A (001)-oriented surface of hafnium zirconium nitride Hf2ZrN4 (Cmcm) was studied in HSE06, as a correction to r2SCAN+rVV10 (remark: about 1.1 eV less on a face of like energy), where its HSE06 depth of the valence band maximum below the vacuum level equals 5.48 eV and its electron affinity χ calculated with HSE06 equals 4.78 eV. A (010)-oriented surface of magnesium osmium oxide MgOsO4 (Cmmm) was studied in HSE06, as a correction to r2SCAN+rVV10, where its HSE06 depth of the valence band maximum below the vacuum level equals 7.63 eV and its electron affinity χ of the lowest-energy surface calculated with HSE06 equals 5.92 eV. Within HSE06, as a correction to r2SCAN+rVV10, the HgGa4Sb4Te (11-20) surface (R3m) is found to have a HSE06 depth of the valence band maximum below the vacuum level of 4.76 eV and an electron affinity χ of the lowest-energy surface calculated with HSE06 of 3.97 eV. the β-zirconium nitride iodide (0001) surface was studied in HSE06, as a correction to r2SCAN+rVV10, where its HSE06 depth of the valence band maximum below the vacuum level equals 5.64 eV and its electron affinity χ calculated with HSE06 equals 4.20 eV. the stannite CuZn2GaSe4 (110) surface was studied in HSE06, as a correction to r2SCAN+rVV10, where its HSE06 depth of the valence band maximum below the vacuum level equals 5.87 eV and its electron affinity χ of the lowest-energy surface calculated with HSE06 equals 4.01 eV. Within HSE06, as a correction to r2SCAN+rVV10, a (001)-oriented surface of lead terbium copper selenide PbTbCuSe3 (Pnma) (remark: 4f levels left out) is found to have a HSE06 depth of the valence band maximum below the vacuum level of 4.72 eV and an electron affinity χ of the lowest-energy surface calculated with HSE06 of 2.63 eV. A (110)-oriented surface of rubidium mercury tin telluride Rb2HgSnTe4 (I-42m) was studied in HSE06, as a correction to r2SCAN+rVV10 (remark: about 2.0 eV more on a face of like energy), where its HSE06 depth of the valence band maximum below the vacuum level equals 3.57 eV and its electron affinity χ of the lowest-energy surface calculated with HSE06 equals 2.37 eV. Measurements on BaSnO3 (Pm-3m) find an ionisation energy of 7.01 eV and an electron affinity of 3.91 eV. Within HSE06, as a correction to r2SCAN+rVV10, the perovskite barium metastannate (100) surface (remark: from the mean of two faces 2.0 eV apart) is found to have a HSE06 depth of the valence band maximum below the vacuum level of 5.68 eV and an electron affinity χ of the lowest-energy surface calculated with HSE06 of 3.06 eV. Within HSE06, as a correction to r2SCAN+rVV10, the (100) surface of TbCl2F (C2/c) (remark: 4f levels left out) is found to have a HSE06 depth of the valence band maximum below the vacuum level of 8.90 eV and an electron affinity χ calculated with HSE06 of 2.61 eV. Within HSE06, as a correction to r2SCAN+rVV10, the (100) surface of ZnSbO2Cl (P21/m) is found to have a HSE06 depth of the valence band maximum below the vacuum level of 7.73 eV and an electron affinity χ calculated with HSE06 of 3.84 eV. Within HSE06, as a correction to r2SCAN+rVV10, the (10-12) surface of CoAs2O6 (P-31m) (remark: about 1.1 eV less on a face of like energy) is found to have a HSE06 depth of the valence band maximum below the vacuum level of 8.44 eV and an electron affinity χ of the lowest-energy surface calculated with HSE06 of 4.44 eV. Within HSE06, as a correction to r2SCAN+rVV10, a (010)-oriented surface of Cd(OH)F (cadmium hydroxide fluoride) (Pmn21) is found to have a HSE06 depth of the valence band maximum below the vacuum level of 8.02 eV and an electron affinity χ of the lowest-energy surface calculated with HSE06 of 4.23 eV. Within HSE06, as a correction to r2SCAN+rVV10, a (100)-oriented surface of silver indium tin selenide AgInSnSe4 (I-4) (remark: about 0.5 eV less on a face of like energy) is found to have a HSE06 depth of the valence band maximum below the vacuum level of 6.91 eV and an electron affinity χ calculated with HSE06 of 5.32 eV. Within HSE06, as a correction to r2SCAN+rVV10, the (010) surface of CuNbO3F (P-1) is found to have a HSE06 depth of the valence band maximum below the vacuum level of 7.94 eV and an electron affinity χ calculated with HSE06 of 4.27 eV. A (010)-oriented surface of cesium zinc tin phosphide Cs2Zn3SnP4 (Cm) was studied in HSE06, as a correction to r2SCAN+rVV10 (remark: a learned potential puts a cut that couldn't be used 0.06 J/m² lower), where its HSE06 depth of the valence band maximum below the vacuum level equals 3.42 eV and its electron affinity χ calculated with HSE06 equals 2.60 eV. Within HSE06, as a correction to r2SCAN+rVV10, a (001)-oriented surface of ZnC2O4 (zinc(II) oxalate) (P21/c) is found to have a HSE06 depth of the valence band maximum below the vacuum level of 8.85 eV and an electron affinity χ of the lowest-energy surface calculated with HSE06 of 3.71 eV. the BeGeN2 (010) surface (Pna21) (atoms: as cut) was studied in HSE06, as a correction to r2SCAN+rVV10, where its HSE06 depth of the valence band maximum below the vacuum level equals 6.36 eV and its electron affinity χ calculated with HSE06 equals 1.30 eV. the colquiriite-type LiCaGaF6 (10-10) surface was studied in HSE06, as a correction to r2SCAN+rVV10 (remark: about 0.5 eV more on a face of like energy), where its HSE06 depth of the valence band maximum below the vacuum level equals 10.92 eV and its electron affinity χ of the lowest-energy surface calculated with HSE06 equals 1.70 eV. Within HSE06, as a correction to r2SCAN, a (100)-oriented surface of indium aluminum oxide InAlO3 (C2/m) (against: SiC) is found to have a HSE06 depth of the valence band maximum below the vacuum level of 7.59 eV and an electron affinity χ calculated with HSE06 of 3.24 eV. Within HSE06, as a correction to r2SCAN+rVV10, a (010)-oriented surface of Bi(N3)3 (bismuth(III) azide) (P-1) is found to have a HSE06 depth of the valence band maximum below the vacuum level of 7.57 eV and an electron affinity χ of the lowest-energy surface calculated with HSE06 of 4.27 eV. A (001)-oriented surface of TbO(OH) (terbium oxide hydroxide) (P21/m) (atoms: as cut, against: GaAs) was studied in HSE06, as a correction to r2SCAN+rVV10 (remark: 4f levels left out), where its HSE06 depth of the valence band maximum below the vacuum level equals 8.62 eV and its electron affinity χ calculated with HSE06 equals 3.06 eV. Within HSE06, as a correction to r2SCAN+rVV10, a (100)-oriented surface of Bi2Se3 (dibismuth triselenide) (Pnma) is found to have a HSE06 depth of the valence band maximum below the vacuum level of 5.52 eV and an electron affinity χ calculated with HSE06 of 4.10 eV. Within HSE06, as a correction to r2SCAN+rVV10, the M'-gadolinium orthotantalate (010) surface is found to have a HSE06 depth of the valence band maximum below the vacuum level of 8.54 eV and an electron affinity χ of the lowest-energy surface calculated with HSE06 of 2.88 eV. Within HSE06, as a correction to r2SCAN, the Na2MgSiO4 (010) surface (Pc) (remark: about 0.4 eV less on a face of like energy) is found to have a HSE06 depth of the valence band maximum below the vacuum level of 6.59 eV and an electron affinity χ calculated with HSE06 of 0.95 eV.